DFT results

Calculations on MgZr5Zn4 (space group P4/mmm) with GAM yield a density of states within about 0.2 eV of the Fermi level of 0.410 states/eV per atom.
Calculations on Ti6Al2P (space group P-62m) with r2SCAN yield a density of states within about 0.4 eV of the Fermi level of 0.825 states/eV per atom.
Calculations on Ga_{Zn} in Y2ZnO4 (space group C2/m) (1 out of 4) with r2SCAN yield a net spin moment of the cell of 1 μB and a largest spin moment on one atom of 0.076 μB.
With PET-OMAD-S (machine-learned potential), we obtain for Mo_{Hf} in HfTiGa2 (space group P4/mmm) (1 out of 8) a substitution energy of 0.75 eV.
Calculations on Fe9PtPd2 (0001) (space group P-3m1) (6.4 Å thick layer) with r2SCAN yield a net magnetic moment of 2.31 μB/atom.
Calculations on Ni3CuAl2 (110) (space group P4/mmm) (4.1 Å thick layer) with r2SCAN yield a mean distance to the nearest neighbour of 2.406 Å, a distance between the film's outermost nuclei of 2.344 Å and a shortest distance between two atoms of 2.387 Å.
Calculations on CaCu2Al (11-20) (space group R3m) (6.3 Å thick layer) with HSE06 (remark: doubtful: it includes the strain energy of another functional's geometry) yield a surface energy of 1.05 J/m2.
Calculations on Ba2MgAsSb (100) (space group Cmc21) (4.7 Å thick layer) with PBEsol yield an ionization energy of 2.59 eV.
With r²SCAN+D3(BJ), we obtain for Ta2V2CN3 (space group P3m1) a density of states within about 0.4 eV of the Fermi level of 0.636 states/eV per atom.
With r2SCAN, we obtain for V_{In}^0 in Cr6InSi (space group Pm-3) (supercell size: 32 atoms) a mean outward shift of the defect site's first shell of neighbours of -0.152 Å and a largest shift of a host atom of 0.153 Å.
With r²SCAN+rVV10, we obtain for Co_{Zn} (site 2 of 5) in ZnS (zinc sulfide) (space group Cm) (1 out of 15) a substitution energy of 1.10 eV.
With HSE06, we obtain for Hf2Nb2CN2 (100) (space group Imm2) (8.8 Å thick layer) a work function of 3.07 eV.
With PBEsol+DMFT, we obtain for Ta2Mo2C3 (space group C2/m) a largest lasting moment of a d shell in the paramagnet of 0.072 μB, a largest instantaneous moment of a d shell of 1.740 μB and a mass enhancement of the quasiparticles of 1.063.
With PBEsol, we obtain for the (11-20) surface of Ti (space group R-3m) (7.2 Å film) a surface energy of 2.07 J/m2. Experiment gives Ti (P63/mmc) a mean surface energy of 1.7 J/m².
With LDA, we obtain for NaAgZnCdIn2S6 (space group Pm) (remark: doubtful: it includes the strain energy of another functional's geometry) a formation energy of -0.71 eV/atom.
With r2SCAN, we obtain for Fe_{B} in cubic boron nitride (1 out of 27) a net spin moment of the cell of 5 μB and a largest spin moment on one atom of 3.430 μB.
With HSE06, we obtain for Zr substituting for Ti in TiV5W2 (space group I4/mmm) (1 in 4) a density of states within about 0.4 eV of the Fermi level of 1.075 states/eV per atom.
With HSE06, we obtain for Ag substituting for Bi (6-fold site) in BiNbO4 (space group P-1) (1 in 4) a substitution energy of 4.78 eV.
With HSE06, we obtain for Ag2AuVTe4 (space group P-42m) an onset of strong absorption (10 per μm) of 2.024 eV, a reflectance at 589 nm of 40.67 %, a refractive index at 589 nm of 4.333, an extinction coefficient at 589 nm of 0.877, a refractive index at 193 nm of 2.050 and an extinction coefficient at 193 nm of 1.254.
With HSE06, we obtain for LaNb2Al4 (100) (space group I4/mmm) (14.0 Å thick layer) a density of states within about 0.2 eV of the Fermi level of 0.486 states/eV per atom.
With SevenNet-0+D3(BJ) (machine-learned potential), we obtain for LaH2I (space group R-3m) an elastic constant C44 of 4.28 GPa and a Poisson's ratio (Hill average) of 0.295.
Calculations on a neutral Mg vacancy in Mg2GeSe4 (space group I-42m) (35-atom cell) with RS-DDH yield a calculated widest gap near the Fermi level of 2.167 eV, a calculated gap between filled and empty levels of 0.000 eV, a net spin moment of the cell of 2 μB and a largest spin moment on one atom of 0.258 μB. When undoped Mg2GeSe4 (orthorhombic, Pnma) is measured, the band gap is 2.02 eV (single crystal).
Calculations on RhAu3Cu4 (100) (space group C2/m) (6.0 Å thick layer) with N12 (remark: doubtful: it includes the strain energy of another functional's geometry) yield a surface energy of 1.48 J/m2.
Calculations on La_{In}^0 (11-fold site) in LaRuIn5 (space group P4/mmm) (28-atom simulation cell, with respect to the elemental phases) with r²SCAN+SOC yield a formation energy of -0.01 eV.